When GaAlAs2:O (P-4m2, 6.25% of As sites, [O] = 1.4×10²¹ cm⁻³) (ordered alloy, periodic array of neutral dopants, at the undoped r2SCAN lattice, site symmetry mm2) is calculated with r2SCAN (remark: not checked against measurements; another form is close in energy, and other methods may prefer it), the mean nearest-neighbour distance of oxygen is 2.418 Å, the minimum nearest-neighbour distance of O is 1.748 Å, the maximum nearest-neighbor (NN) distance d_max of O is 3.088 Å, the displacement Δr of O relative to the host lattice site is 0.82 Å, the total spin moment per impurity is 0.93 μ_B and the average nearest-neighbor distance of the replaced atom in the undoped crystal is 2.457 Å.